Relaxed structures from a DFT study of C on Sb's site at the Sb core of the 90° Shockley partial in GaSb (F-43m)

They can include metastable forms and reference structures, such as a clean host or a free molecule. Learned potentials proposed many of the starting structures, and made any amorphous part.

The defect in the dipole's cell (CGa288Sb287, charge -1), relaxed in r2SCAN:
576
Lattice="21.2393 -21.3152 0.0118 23.7565 21.3152 -0.032 0 0 17.3492" pbc="T T T"
Sb 22.117 -18.209 0.009
Ga 24.593 -17.309 0.009
Sb 16.965 -14.655 0.006
Sb 24.49 -14.652 0.006
Ga 19.475 -13.759 0.011
Ga 26.957 -13.716 0
Sb 11.882 -11.099 0.02
Sb 19.442 -11.093 0.009
Sb 26.928 -11.075 -0.002
Ga 21.953 -10.207 0.007
Sb 29.439 -7.563 -0.007
Sb 21.987 -7.545 0.009
Ga 24.497 -6.656 0.005
Ga 31.928 -6.699 -0.007
Ga 9.301 -6.62 0.016
Ga 16.986 -6.643 0.001
Sb 9.208 -3.955 0.018
Sb 17.112 -3.98 -0.004
Sb 24.627 -3.995 0.007
Ga 4.13 -3.103 0.016
Ga 19.666 -3.102 0.003
Ga 27.142 -3.102 -0.004
Sb 20.016 -0.453 0.004
Ga 1.215 0.445 0.03
Sb 22.855 3.106 -0.002
Sb 15.516 3.242 -0.001
Ga 25.381 4.01 -0.003
Ga 40.826 3.994 -0.02
Ga 17.992 4.072 0.003
Sb 33.096 6.601 0.027
Sb 18.059 6.707 0.006
Sb 25.498 6.668 -0.001
Ga 28.022 7.546 0.003
Ga 35.628 7.519 -0.007
Ga 20.547 7.573 -0.002
Sb 20.566 10.218 0.001
Sb 28.06 10.21 -0.001
Ga 15.576 11.147 -0.017
Ga 23.054 11.11 -0.006
Ga 30.579 11.095 0.012
Sb 15.521 13.804 -0.016
Sb 23.011 13.765 -0.011
Sb 30.552 13.766 -0.005
Ga 18.024 14.585 -0.003
Ga 25.502 14.655 -0.013
Sb 25.388 17.313 -0.022
Sb 3.761 -0.445 0.095
Ga 8.598 0.434 0.077
Ga 33.075 3.906 0.071
Ga 14.951 0.682 0.342
Sb 34.997 -0.834 0.587
Ga 12.66 0.67 1.339
Sb 37.603 -0.69 1.898
Sb 13.23 -3.857 2.004
Sb 11.879 3.164 2.02
Sb 30.628 -11.095 2.145
Ga 13.174 -6.547 2.095
Sb 28.378 -4.018 2.136
Ga 30.901 -3.171 2.135
Ga 15.865 -3.041 2.145
Sb 31.117 -0.511 2.109
Ga 26.291 0.457 2.093
Ga 42.484 0.459 2.125
Ga 36.937 3.829 2.142
Ga 7.028 4.056 2.12
Ga 14.288 4.161 2.131
Sb 36.886 6.548 2.147
Ga 9.416 7.595 2.097
Sb 21.582 17.29 2.112
Ga 24.064 18.187 2.129
Sb 23.751 20.85 2.15
Sb 18.378 -18.201 2.169
Ga 20.869 -17.299 2.177
Sb 20.75 -14.644 2.174
Sb 28.19 -14.621 2.152
Ga 15.654 -13.804 2.175
Ga 23.244 -13.756 2.171
Sb 15.651 -11.112 2.169
Sb 23.206 -11.099 2.17
Ga 33.125 -10.271 2.16
Ga 10.623 -10.165 2.193
Ga 18.176 -10.209 2.18
Ga 25.698 -10.201 2.17
Sb 33.123 -7.652 2.154
Sb 10.634 -7.465 2.18
Sb 18.215 -7.534 2.187
Sb 25.728 -7.548 2.169
Ga 20.745 -6.655 2.18
Ga 28.226 -6.671 2.158
Sb 35.532 -4.189 2.216
Sb 5.443 -3.969 2.193
Sb 20.876 -3.99 2.188
Ga 37.988 -3.307 2.158
Ga 23.408 -3.093 2.172
Ga 7.953 -3.021 2.23
Sb 16.416 -0.424 2.246
Sb 23.738 -0.442 2.153
Ga 5.075 0.456 2.247
Ga 18.908 0.456 2.205
Sb 4.592 3.101 2.167
Sb 19.146 3.114 2.174
Sb 26.639 3.105 2.154
Ga 21.645 4.005 2.171
Ga 29.213 3.959 2.157
Sb 29.296 6.636 2.162
Sb 21.759 6.66 2.167
Sb 14.348 6.772 2.167
Ga 31.841 7.5 2.208
Ga 16.831 7.612 2.16
Ga 24.259 7.562 2.168
Sb 24.299 10.222 2.166
Sb 31.867 10.197 2.181
Sb 16.825 10.254 2.156
Ga 19.318 11.095 2.168
Ga 26.804 11.115 2.166
Sb 19.276 13.735 2.166
Sb 26.779 13.779 2.16
Ga 21.744 14.64 2.155
Ga 29.288 14.68 2.167
Ga 35.605 -6.806 2.266
Sb 34.305 2.944 2.259
Sb 7.668 -0.356 2.413
Ga 33.596 0.349 2.529
Sb 12.669 -0.374 3.871
Ga 12.077 -2.971 4.226
Sb 41.211 -0.473 4.239
Ga 29.895 0.433 4.235
Ga 38.632 0.431 4.176
Ga 10.671 4.111 4.221
Sb 22.121 -18.207 4.345
Ga 24.597 -17.307 4.349
Sb 16.968 -14.659 4.339
Sb 24.479 -14.657 4.342
Ga 19.48 -13.765 4.341
Ga 26.958 -13.767 4.336
Sb 19.45 -11.101 4.341
Sb 26.908 -11.122 4.336
Ga 29.39 -10.252 4.32
Ga 14.394 -10.163 4.328
Ga 21.96 -10.214 4.339
Sb 21.999 -7.553 4.339
Sb 29.39 -7.621 4.329
Sb 14.413 -7.466 4.303
Ga 31.893 -6.858 4.327
Ga 24.505 -6.656 4.335
Sb 31.899 -4.242 4.325
Sb 24.652 -4 4.323
Ga 4.086 -3.12 4.343
Ga 27.171 -3.115 4.307
Sb 3.743 -0.459 4.346
Sb 27.405 -0.458 4.299
Ga 1.232 0.453 4.32
Sb 15.434 3.111 4.276
Sb 22.87 3.108 4.337
Sb 38.312 3.079 4.308
Sb 8.204 3.229 4.323
Ga 17.916 4.01 4.329
Ga 25.399 4.005 4.327
Ga 40.834 3.993 4.301
Sb 10.654 6.739 4.25
Sb 18.02 6.668 4.33
Sb 25.513 6.67 4.331
Ga 20.517 7.538 4.333
Ga 35.632 7.489 4.328
Ga 13.125 7.61 4.337
Ga 28.039 7.556 4.328
Sb 13.115 10.23 4.341
Sb 20.548 10.187 4.331
Sb 28.084 10.232 4.33
Ga 23.033 11.097 4.331
Ga 30.609 11.139 4.34
Sb 22.997 13.753 4.325
Sb 30.615 13.83 4.33
Ga 25.487 14.642 4.324
Sb 25.35 17.297 4.304
Ga 20.385 18.19 4.307
Sb 11.883 -11.119 4.351
Ga 16.961 -6.605 4.354
Ga 9.383 -6.5 4.358
Sb 39.196 -4.082 4.362
Sb 17.057 -3.931 4.367
Sb 9.404 -3.788 4.36
Ga 19.637 -3.078 4.357
Sb 19.997 -0.428 4.428
Ga 15.154 0.438 4.392
Ga 22.552 0.456 4.363
Sb 30.444 3.05 4.351
Ga 33.076 3.849 4.441
Sb 33.1 6.558 4.393
Ga 15.614 11.047 4.365
Sb 15.594 13.669 4.41
Ga 18.048 14.59 4.351
Ga 34.317 -3.312 4.466
Ga 8.784 0.66 4.69
Sb 33.828 -0.72 5.028
Ga 11.068 0.653 5.694
Sb 31.185 -0.675 6.253
Sb 37.673 -0.516 6.428
Ga 42.481 0.449 6.411
Sb 11.817 3.143 6.37
Ga 9.426 7.577 6.44
Sb 18.353 -18.21 6.509
Ga 20.85 -17.313 6.514
Sb 20.738 -14.654 6.516
Sb 28.186 -14.613 6.521
Ga 23.235 -13.768 6.514
Ga 15.703 -13.75 6.508
Sb 15.677 -11.076 6.493
Sb 23.193 -11.11 6.513
Sb 30.632 -11.102 6.488
Ga 10.624 -10.178 6.52
Ga 18.199 -10.196 6.507
Ga 25.684 -10.218 6.503
Ga 33.119 -10.246 6.524
Sb 25.709 -7.568 6.507
Sb 33.111 -7.623 6.534
Sb 10.632 -7.478 6.521
Sb 18.238 -7.532 6.503
Ga 20.765 -6.653 6.507
Ga 28.206 -6.711 6.503
Ga 13.168 -6.554 6.492
Sb 28.283 -4.067 6.505
Sb 5.401 -4.003 6.509
Sb 20.912 -3.995 6.504
Sb 13.216 -3.86 6.482
Ga 30.775 -3.274 6.483
Ga 37.954 -3.183 6.515
Ga 7.903 -3.051 6.505
Ga 23.453 -3.102 6.505
Sb 23.773 -0.451 6.518
Ga 26.286 0.468 6.497
Sb 4.59 3.112 6.508
Sb 19.115 3.117 6.509
Sb 26.627 3.114 6.504
Ga 14.301 4.013 6.462
Ga 21.633 3.994 6.499
Ga 29.182 3.991 6.496
Ga 37.038 3.971 6.521
Ga 7.038 4.067 6.519
Sb 36.95 6.643 6.499
Sb 14.326 6.662 6.485
Sb 21.748 6.654 6.503
Sb 29.285 6.657 6.505
Ga 16.81 7.54 6.514
Ga 31.83 7.514 6.537
Ga 24.253 7.551 6.498
Sb 16.833 10.179 6.537
Sb 24.288 10.212 6.5
Sb 31.863 10.205 6.512
Ga 19.319 11.058 6.505
Ga 26.796 11.097 6.497
Sb 19.292 13.7 6.503
Sb 26.762 13.76 6.493
Ga 21.752 14.641 6.497
Ga 29.269 14.653 6.49
Sb 21.635 17.298 6.488
Ga 24.106 18.2 6.486
Sb 23.789 20.865 6.459
Ga 35.596 -6.793 6.586
Sb 35.555 -4.168 6.645
Ga 15.814 -2.999 6.556
Sb 7.326 -0.433 6.612
Ga 4.842 0.448 6.556
Ga 18.678 0.47 6.584
Sb 34.521 3.035 6.632
Sb 16.075 -0.337 6.74
Ga 35.243 0.461 6.933
Sb 11.068 -0.408 8.204
Sb 14.447 -7.516 8.638
Ga 11.705 -3.002 8.551
Sb 27.584 -0.46 8.602
Sb 41.383 -0.474 8.621
Ga 30.178 0.432 8.553
Ga 38.902 0.427 8.551
Sb 30.483 3.078 8.642
Ga 10.684 4.092 8.558
Sb 10.646 6.718 8.608
Sb 22.112 -18.21 8.687
Ga 24.589 -17.311 8.685
Sb 24.487 -14.653 8.683
Sb 16.972 -14.643 8.684
Ga 19.482 -13.751 8.687
Ga 26.954 -13.718 8.677
Sb 11.883 -11.107 8.694
Sb 19.448 -11.087 8.684
Sb 26.923 -11.076 8.676
Ga 14.406 -10.197 8.667
Ga 21.959 -10.203 8.683
Ga 29.415 -10.207 8.657
Sb 29.438 -7.563 8.675
Sb 21.996 -7.541 8.684
Ga 24.508 -6.653 8.681
Ga 31.933 -6.707 8.707
Ga 9.299 -6.622 8.689
Ga 16.987 -6.643 8.674
Sb 31.987 -4.057 8.706
Sb 39.191 -4.11 8.663
Sb 9.203 -3.956 8.689
Sb 17.115 -3.98 8.667
Sb 24.657 -3.993 8.69
Ga 4.117 -3.106 8.698
Ga 19.67 -3.1 8.671
Ga 27.184 -3.104 8.695
Sb 20.017 -0.45 8.675
Ga 1.211 0.444 8.71
Ga 22.536 0.458 8.659
Sb 8.267 3.109 8.658
Sb 22.856 3.107 8.671
Sb 38.344 3.052 8.682
Sb 15.514 3.245 8.675
Ga 25.383 4.009 8.669
Ga 40.84 4.01 8.665
Ga 17.988 4.081 8.684
Sb 33.105 6.575 8.704
Sb 18.052 6.718 8.696
Sb 25.498 6.667 8.671
Ga 28.023 7.542 8.675
Ga 35.631 7.508 8.671
Ga 13.129 7.566 8.651
Ga 20.544 7.572 8.676
Sb 13.122 10.191 8.663
Sb 20.563 10.216 8.683
Sb 28.059 10.208 8.671
Ga 15.603 11.067 8.708
Ga 23.049 11.114 8.672
Ga 30.579 11.09 8.68
Sb 23.008 13.77 8.672
Sb 30.55 13.763 8.666
Ga 18.047 14.568 8.662
Ga 25.5 14.657 8.666
Sb 25.371 17.314 8.669
Ga 20.382 18.174 8.665
Sb 3.756 -0.448 8.774
Ga 8.594 0.43 8.752
Ga 33.09 3.871 8.761
Sb 15.571 13.699 8.757
Ga 34.486 -3.284 8.931
Ga 14.949 0.684 9.017
Sb 35.003 -0.698 9.374
Ga 12.658 0.67 10.014
Sb 37.638 -0.692 10.583
Sb 13.229 -3.858 10.675
Sb 11.878 3.163 10.699
Sb 28.192 -14.618 10.828
Ga 23.245 -13.755 10.849
Sb 15.651 -11.111 10.845
Sb 23.208 -11.098 10.847
Sb 30.632 -11.09 10.822
Ga 33.129 -10.264 10.838
Ga 25.7 -10.199 10.85
Sb 25.731 -7.546 10.848
Ga 28.229 -6.669 10.845
Ga 13.174 -6.547 10.767
Ga 23.409 -3.093 10.841
Ga 15.864 -3.041 10.815
Sb 31.144 -0.511 10.815
Sb 23.744 -0.442 10.826
Ga 26.3 0.457 10.77
Ga 42.49 0.461 10.821
Sb 4.593 3.102 10.842
Sb 19.146 3.113 10.848
Sb 26.64 3.106 10.827
Ga 21.645 4.005 10.844
Ga 29.213 3.959 10.838
Ga 7.029 4.058 10.795
Ga 14.287 4.161 10.81
Sb 36.885 6.549 10.834
Sb 29.297 6.636 10.836
Sb 21.759 6.66 10.843
Sb 14.348 6.772 10.848
Ga 9.419 7.599 10.772
Ga 24.259 7.563 10.84
Sb 24.298 10.222 10.84
Sb 31.867 10.197 10.849
Ga 26.804 11.115 10.838
Sb 26.778 13.779 10.836
Ga 21.742 14.641 10.843
Ga 29.288 14.68 10.84
Ga 24.063 18.187 10.842
Sb 23.754 20.85 10.836
Sb 18.38 -18.2 10.856
Ga 20.87 -17.297 10.857
Sb 20.751 -14.643 10.852
Ga 15.654 -13.803 10.854
Ga 10.623 -10.165 10.864
Ga 18.176 -10.209 10.855
Sb 33.13 -7.643 10.861
Sb 10.634 -7.465 10.852
Sb 18.215 -7.533 10.86
Ga 20.745 -6.654 10.852
Sb 5.443 -3.969 10.869
Sb 20.877 -3.989 10.857
Sb 28.386 -4.016 10.872
Ga 37.986 -3.318 10.865
Ga 30.911 -3.17 10.932
Ga 7.953 -3.021 10.904
Sb 16.415 -0.424 10.918
Ga 5.075 0.457 10.923
Ga 18.908 0.456 10.877
Ga 36.93 3.831 10.857
Ga 31.842 7.501 10.875
Ga 16.832 7.612 10.869
Sb 16.826 10.253 10.902
Ga 19.317 11.098 10.852
Sb 19.274 13.738 10.854
Sb 21.581 17.291 10.866
Ga 35.609 -6.781 10.982
Sb 34.297 2.947 10.991
Sb 7.668 -0.356 11.089
Sb 35.537 -4.163 11.198
Ga 33.6 0.349 11.363
Sb 12.67 -0.375 12.546
Ga 12.08 -2.971 12.899
Sb 41.189 -0.471 12.922
Ga 29.901 0.432 12.93
Ga 38.594 0.388 12.906
Ga 10.674 4.121 12.898
Sb 10.66 6.752 12.927
Sb 22.127 -18.205 13.023
Ga 24.603 -17.303 13.025
Sb 16.963 -14.666 13.017
Sb 24.484 -14.654 13.019
Ga 19.475 -13.769 13.017
Ga 26.963 -13.762 13.012
Sb 11.882 -11.109 13.026
Sb 19.446 -11.105 13.016
Sb 26.916 -11.118 13.014
Ga 14.394 -10.159 13.003
Ga 21.955 -10.216 13.014
Ga 29.399 -10.244 13
Sb 21.992 -7.555 13.013
Sb 29.394 -7.616 13.011
Sb 14.412 -7.463 12.976
Ga 31.891 -6.842 13.04
Ga 24.497 -6.657 13.011
Ga 16.961 -6.605 13.027
Ga 9.385 -6.499 13.031
Sb 24.625 -4.001 13.004
Sb 17.053 -3.931 13.037
Sb 9.408 -3.788 13.032
Ga 4.098 -3.117 13.025
Ga 19.631 -3.079 13.024
Ga 27.133 -3.111 13.003
Sb 3.749 -0.456 13.027
Sb 27.404 -0.456 12.981
Ga 1.238 0.455 13.002
Ga 22.549 0.456 13.033
Sb 15.435 3.108 12.952
Sb 22.87 3.107 13.009
Sb 30.439 3.054 13.036
Sb 38.307 3.052 13.009
Sb 8.208 3.235 12.998
Ga 17.919 4 13.01
Ga 25.398 4.006 12.999
Ga 40.824 3.984 12.984
Sb 18.028 6.656 13.019
Sb 25.514 6.671 13.002
Ga 20.52 7.54 13.011
Ga 35.63 7.504 13.007
Ga 13.13 7.623 13.015
Ga 28.039 7.559 13
Sb 13.121 10.247 13.02
Sb 20.551 10.191 13.012
Sb 28.086 10.233 13.001
Ga 23.038 11.094 13.009
Ga 30.61 11.141 13.009
Sb 22.998 13.749 13.007
Sb 30.617 13.832 13.001
Ga 18.018 14.611 13.018
Ga 25.488 14.64 13.002
Sb 25.366 17.296 12.995
Ga 20.296 18.189 13.042
Sb 32.039 -4.238 13.085
Sb 39.079 -4.071 13.133
Sb 19.996 -0.431 13.097
Ga 15.156 0.435 13.067
Ga 33.058 3.894 13.135
Sb 33.092 6.59 13.074
Ga 15.59 11.14 13.089
Sb 15.54 13.786 13.19
Ga 8.787 0.666 13.364
Ga 34.532 -3.502 13.701
Sb 33.853 -0.82 13.837
Ga 11.071 0.656 14.367
Sb 31.164 -0.714 14.943
Sb 11.819 3.147 15.044
Sb 37.552 -0.637 15.093
Ga 42.473 0.445 15.085
Ga 14.303 4.015 15.137
Ga 9.45 7.621 15.116
Sb 23.784 20.867 15.134
Sb 18.358 -18.214 15.183
Ga 20.853 -17.312 15.189
Sb 20.736 -14.656 15.19
Sb 28.208 -14.589 15.195
Ga 23.233 -13.77 15.189
Ga 15.703 -13.744 15.183
Sb 15.676 -11.072 15.168
Sb 23.189 -11.113 15.187
Sb 30.679 -11.047 15.162
Ga 10.623 -10.17 15.196
Ga 18.198 -10.195 15.182
Ga 25.679 -10.223 15.178
Ga 33.174 -10.153 15.198
Sb 25.697 -7.575 15.182
Sb 10.633 -7.472 15.196
Sb 18.234 -7.532 15.178
Sb 33.224 -7.508 15.206
Ga 20.759 -6.654 15.181
Ga 28.19 -6.719 15.178
Ga 13.17 -6.552 15.167
Sb 28.257 -4.08 15.178
Sb 5.418 -4.003 15.183
Sb 20.891 -3.995 15.178
Sb 13.218 -3.859 15.157
Ga 37.441 -3.403 15.212
Ga 30.75 -3.318 15.16
Ga 23.423 -3.1 15.178
Ga 7.915 -3.048 15.18
Ga 15.815 -3.001 15.23
Sb 23.762 -0.451 15.19
Ga 4.853 0.458 15.231
Ga 26.271 0.475 15.168
Sb 4.603 3.124 15.183
Sb 19.122 3.104 15.183
Sb 26.621 3.12 15.179
Ga 21.636 3.992 15.174
Ga 29.173 4.001 15.173
Ga 37.033 3.99 15.196
Ga 7.051 4.086 15.194
Sb 14.328 6.665 15.159
Sb 21.754 6.652 15.177
Sb 29.281 6.666 15.18
Sb 36.951 6.658 15.174
Ga 24.258 7.548 15.172
Ga 31.82 7.538 15.214
Ga 16.809 7.55 15.187
Sb 16.832 10.195 15.21
Sb 24.295 10.208 15.174
Sb 31.859 10.221 15.188
Ga 19.317 11.077 15.18
Ga 26.801 11.095 15.171
Sb 19.271 13.717 15.177
Sb 26.768 13.757 15.167
Ga 21.737 14.635 15.172
Ga 29.274 14.652 15.165
Sb 21.627 17.292 15.162
Ga 24.099 18.204 15.161
Ga 35.591 -6.209 15.281
C 35.569 -4.161 15.322
Sb 7.332 -0.431 15.286
Ga 18.68 0.46 15.258
Sb 34.511 3.084 15.305
Sb 16.076 -0.34 15.414
Ga 35.216 0.53 15.638
Sb 11.071 -0.406 16.878
Ga 34.709 -3.502 17.063
Ga 11.709 -3.001 17.227
Ga 30.153 0.431 17.203
Ga 38.85 0.359 17.171
Ga 10.687 4.099 17.23
Ga 14.406 -10.194 17.342
Ga 29.421 -10.202 17.326
Sb 14.447 -7.514 17.314
Sb 32.095 -4.06 17.302
Sb 39.08 -4.105 17.257
Sb 27.561 -0.459 17.271
Sb 41.353 -0.476 17.282
Ga 22.532 0.458 17.335
Sb 38.338 3.011 17.325
Sb 8.271 3.114 17.332
Sb 30.476 3.08 17.309
Sb 10.65 6.727 17.281
Ga 13.133 7.576 17.32
Sb 13.124 10.204 17.331
Ga 20.297 18.173 17.282
